Compound; Symmetry; System; Method; Band gap by HSE06 with 40% exact exchange [eV]
Zn2V4O9; #2; share: 40; HSE06 with 40% exact exchange; 2.27